{"formula": "Fd-3m CoAl2O4(100) on Fd-3m Ge(100)", "xc": "r2SCAN+rVV10 with HSE06 band edges", "valence offset (film less substrate) [eV]": -2.11, "conduction offset (film less substrate) [eV]": 2.31}
{"formula": "cubic Ca(100) grown on hexagonal CaIn2P2(10-12), lattice match 4", "xc": "r2SCAN+rVV10", "shortest distance across [Å]": 2.78, "interface dipole [eV]": -1.48}